{"compound": "Ni", "space_group": "Fm-3m", "system": "free-standing 0.99 nm diameter [110] nanowire, 18 atoms per repeat", "method": "PBEsol", "remark": "not checked against measurements", "energy per atom relative to the bulk crystal at 0 K [eV/atom]": 0.699, "excess energy per unit nominal surface area at 0 K [J/m^2]": 2.66}
{"compound": "Cu3Al", "space_group": "Pmmn", "system": "free-standing 0.84 nm thick (100) film, with the a axis shorter than b, 4 atomic layers", "method": "PBEsol on rescaled r²SCAN geometries", "remark": "not checked against measurements", "energy per atom relative to the bulk crystal at 0 K [eV/atom]": 0.276, "excess energy per unit nominal surface area at 0 K [J/m^2]": 1.54}
{"compound": "Al3Pd2", "space_group": "P-3m1", "system": "unsupported Ø 0.58 nm nanowire with [2-1-10] axial orientation, made, 7 atoms per unit cell, composition Al4Pd3", "method": "r2SCAN", "remark": "not checked against measurements", "per-atom excess energy E_exc vs. bulk (0 K, extra atoms vs. Pd metal) [eV/atom]": 1.121, "excess energy per unit nominal surface area at 0 K with metallic palladium as the reference for surplus atoms [J/m^2]": 1.64}
{"compound": "Cu2Al3", "space_group": "P-3m1", "system": "free-standing 0.2 nm thick (11-20) film, 1 atomic layer", "method": "RPBE on rescaled r²SCAN geometries", "remark": "not checked against measurements", "energy per atom relative to the bulk crystal at 0 K [eV/atom]": 0.853, "excess energy per unit nominal surface area at 0 K [J/m^2]": 0.93}
{"compound": "niobium disilicide (NbSi2)", "space_group": "P6_222", "system": "free-standing (10-10) slab, 1.2 nm thick,, 17-layer slab, Si-terminated on both sides, outermost Si–Si interlayer spacing 0.66 Å before relaxation", "method": "RPBE on rescaled r²SCAN geometries", "remark": "not checked against measurements", "excess energy with respect to bulk at 0 K with diamond-cubic silicon as the reference for surplus atoms [eV/atom]": 0.267, "excess energy per unit nominal surface area at 0 K with diamond-structure silicon as the reference for surplus atoms [J/m^2]": 1.73}
{"compound": "purple plague (AuAl2)", "space_group": "Fm-3m", "system": "free-standing (110) slab, 1.7 nm thick,, number of atomic layers N = 8", "method": "r2SCAN", "remark": "not checked against measurements", "energy per atom relative to the bulk crystal at 0 K [eV/atom]": 0.177, "excess energy per unit nominal surface area at 0 K [J/m^2]": 1.34}
{"compound": "zirconium nitride (ZrN)", "space_group": "Fm-3m", "system": "free-standing (100) slab, 2.98 nm thick,, number of atomic layers N = 13", "method": "RPBE on rescaled r²SCAN geometries", "remark": "not checked against measurements", "energy per atom relative to the bulk crystal at 0 K [eV/atom]": 0.059, "excess energy per unit nominal surface area at 0 K [J/m^2]": 1.16}
{"compound": "osmium monosilicide (OsSi)", "space_group": "Pm-3m", "system": "unsupported Ø 0.48 nm nanowire with [110] axial orientation, made, 6 atoms per unit cell, composition Os3Si3", "method": "RPBE on rescaled r²SCAN geometries", "remark": "not checked against measurements; partly reconstructed from the ideal cut", "energy per atom relative to the bulk crystal at 0 K [eV/atom]": 1.520, "excess energy per unit nominal surface area at 0 K [J/m^2]": 2.27}